Computed values

tetragonal SnGeSi₄ (space group I4̄m2, no. 119) / PET-OMat-S (machine-learned potential) (remark: without LO-TO splitting) / highest Γ-point phonon frequency: 451 cm^-1
monoclinic ordered Sn₂.₅Si₀.₅C (space group Pm, no. 6) / PET-OMat-S (machine-learned potential) / average volume per atom: 25 Å³ per atom
Si3CGe2 (space group P3m1), (11-20) surface, 5.5 Å film / DFT-LDA / density of states N(E) averaged over approximately EF ± 0.2 eV: 0.399 states/eV per atom
rhombohedral ordered In₀.₅Ga₀.₅P(112̄0) slab (space group R3̄m, no. 166), 6.0 Å film / hybrid DFT (HSE06) / mean NN distance: 2.317 Å / film thickness (nucleus to nucleus): 4.632 Å / minimum atomic pair distance r_min: 2.167 Å
trigonal Pb₄Cd₂Se₅Te(101̄0) slab (space group P3̄m1, no. 164), 3.7 Å film / hybrid DFT (HSE06) / surface energy σ: 0.3 J/m²
tetragonal Ga₂SbBi (space group P4̄m2, no. 115), phosphorus substituting for bismuth (PBi), 1 in 8 / DFT (r2SCAN) / energy of substitution: -0.6 eV
α-Cu3V2O8 (space group P-1), Mo substituting for V, 1 in 4 / DFT (PBEsol) / density of states N(E) averaged over approximately EF ± 0.4 eV: 0.312 states/eV per atom / maximum spin magnetic moment on a single atom: 0.509 μB
tetragonal LaY₂In₉ (space group P4/mmm, no. 123), tantalum substituting for yttrium (TaY), 1 in 4 / DFT (r2SCAN) / density of states N(E) averaged over approximately EF ± 0.4 eV: 0.435 states/eV per atom
monoclinic KP₂BiSe₆ (space group P2₁, no. 4), neutral selenium-site vacancy (VSe) (site 6 of 6), 40-atom cell, from the pure elements / MACE-MPA-0 (machine-learned potential) / ΔEf: 0.7 eV
hexagonal Hf₆GaSb₂ (space group P6̄2m, no. 189) / optB86b-vdW / density of states N(E) averaged over approximately EF ± 0.4 eV: 0.399 states/eV per atom
tetragonal Mn₂CoPtNi₂Al₂ (space group P4̄m2, no. 115), neutral manganese-on-cobalt antisite defect (MnCo), 32-atom cell / DFT (r2SCAN) / density of states N(E) averaged over approximately EF ± 0.4 eV: 0.397 states/eV per atom / spin polarization around the Fermi energy: -8.80 % / cell spin magnetic moment: 38.82 μB / maximum spin magnetic moment on a single atom: 3.560 μB
orthorhombic Ag₃GaAl₂(010) slab (space group Pmmn, no. 59), 8.7 Å film / DFT (PBEsol) / density of states N(E) averaged over approximately EF ± 0.2 eV: 0.296 states/eV per atom
monoclinic Mo₂V₂S₅Te₃ (space group Cm, no. 8), selenium substituting for tellurium (Se_Te) (site 3 of 3), 1 in 6 / HSE06+D3(BJ) / density of states N(E) averaged over approximately EF ± 0.4 eV: 0.329 states/eV per atom
tetragonal NbMo₃ (space group P4/mmm, no. 123), hafnium substituting for niobium (HfNb), 1 in 8 / hybrid DFT (HSE06) / energy of substitution: 0.5 eV
orthorhombic BeCdSe₂ (space group Pna2₁, no. 33) / DFT-LDA / calculated Eg: 1.7 eV
K2Ag2GeSe4 (space group Fddd), (010) surface, 10.2 Å film / DFT (PBEsol) / EA: 3.7 eV
triclinic CaMnP₂O₇ (space group P1̄, no. 2), chlorine substituting for oxygen (ClO) (site 7 of 7), 1 in 28 / HISS / calculated energy gap between occupied and unoccupied states: 3.339 eV / cell spin magnetic moment: 19 μB / maximum spin magnetic moment on a single atom: 4.487 μB
monoclinic Ba₂Nb₂O₇ (space group C2/m, no. 12) / DFT (PBEsol) / heat of formation: -2.9 eV atom⁻¹
tetragonal CaZnW₂O₈ (space group I4̄, no. 82) / PET-OMat-S (machine-learned potential) / Γ-point frequency of the computational cell's topmost phonon branch: 837.8 cm^-1
triclinic HfZr₃Fe₄Cu₂ (space group P1, no. 1) / DFT-LDA (remark: doubtful: it includes the strain energy of another functional's geometry) / mixing enthalpy with respect to C2/c Zr₂Fe₂Cu and C2/c Hf₂Fe₂Cu: 0.848 meV atom⁻¹
AlB2-type TiB₂ (space group P6/mmm, no. 191), tin substituting for titanium (SnTi), 1 in 8 / r2SCAN+SOC / energy of substitution: 7.9 eV
tetragonal MgY₃Ir₂(101) slab (space group P4/mmm, no. 123), 9.9 Å film / HSE03 (remark: doubtful: it includes the strain energy of another functional's geometry) / surface energy σ: 1.4 J/m²
tetragonal Ni₃InAl₂(110) slab (space group P4/mmm, no. 123), 6.2 Å film / DFT (r2SCAN) / surface energy σ: 1.5 J/m²
Ni2AuIn4 (space group R-3m) / DFT (PBEsol) / lowest optical phonon frequency at Γ (imaginary shown as negative): 74.89 cm^-1